- Zn2SSe (P3m1), +2.4% biaxial strain in the (0001) plane: Stillinger-Weber (force field) strain energy 9.984 meV/atom, ⟨σ_∥⟩ (tension positive) 3.080 GPa
- ordered Si2.5Ge0.5N4 (Pm, No. 6), +3% (001) biaxial strain: PET-MAD-S 1.6 (machine-learned potential) strain energy 24.81 meV/atom, ⟨σ_∥⟩ (tension positive) 12.13 GPa